{"formula": "adsorbate-free Mo (110) facet", "case": "surface Mo atom (bonded to 10 Mo, and to 2 C of the adsorbate; 0.2 Å above the adsorbate-free surface's top heavy atom; one of 2 alike) beside intact adsorbed tricarbonyl(1,3-cyclohexadiene)ruthenium, adsorbed at a surface density of 0.89 × 10¹⁴ per cm²", "xc": "r2SCAN+rVV10", "Mo-Mo bond length (min) [Å]": 2.72, "length of the longest molybdenum–molybdenum bond [Å]": 3.25, "closest Mo–C contact distance to the adsorbate [Å]": 2.19, "max. Mo-C bond length (substrate-adsorbate) [Å]": 2.32}